First-principles data

| crystal | space group | case | functional | remark | defect formation enthalpy ΔH$_f$ [eV] |
|---|---|---|---|---|---|
| ZrHf3O8 | Pmmm | neutral O vacancy (site 4 of 4), 24-atom cell, from the pure elements | PW91 | doubtful: it includes the strain energy of another functional's geometry | 6.80 |
| orthorhombic Si$_3$GeSn$_2$ | Imm2, no. 44 | neutral Sn vacancy defect (VSn) (next to 2 Si and 2 Sn), 30-atom cell, from the pure elements | PBE | - | 0.85 |
| Pt3Pd3GeSi2 | P31m | neutral Si-on-Pd antisite, 27-atom cell, from the pure elements | PBE | - | 1.55 |
| hexagonal TiMo$_3$N$_4$ | P$\bar{6}$m2, no. 187 | neutral Ti vacancy defect (VTi), 32-atom cell, from the pure elements | SCAN | doubtful: it includes the strain energy of another functional's geometry | 3.20 |
| GeSi2N4 | Pm | neutral Ge vacancy (site 1 of 2), 28-atom cell, from the pure elements | MACE-MPA-0 (machine-learned potential) | - | 8.97 |
| wolframite-type scandium tantalate | - | neutral O vacancy defect (VO) (next to 2 Sc and 1 Ta), 24-atom cell, from the pure elements | r²SCAN | - | 7.12 |
| WSSe | - | neutral W vacancy defect (VW) in a sheet, 36-atom cell, from the pure elements | PBE | doubtful: it includes the strain energy of another functional's geometry | 5.82 |
| monoclinic ordered In$_{0.2}$Al$_{0.8}$P$_{0.6}$As$_{0.4}$ | Cm, no. 8 | neutral native Al interstitial (Al$_\text{i}$), 30-atom cell, from the pure elements | revPBE | doubtful: it includes the strain energy of another functional's geometry | 3.29 |